[r2SCAN, quasi-harmonic to first order] Mg1 O1 Y1 (space group Cmce): mean Grüneisen parameter at 300 K by r2SCAN = 1.29